When Ca4SbAsBr2 (I-4m2, No. 119) is calculated with PET-OMat-S (machine-learned potential), the bulk modulus is 26 GPa.